| Compound | Symmetry | Case | Theory | Remark | Relative volume variation [%] |
|---|---|---|---|---|---|
| Mg2STe | P3m1 | at 4 GPa | DFT-r2SCAN | - | -7.280 |
| Zr2As | I4/mmm | at 8 GPa | DFT-r2SCAN | - | -5.397 |
| rhombohedral SrZnO2 | No. 166 | at 3 GPa | DFT-HSE06 | - | -4.635 |
| hexagonal InFeO3 | No. 194 | at 9 GPa | DFT-r2SCAN | not the ground state | -4.328 |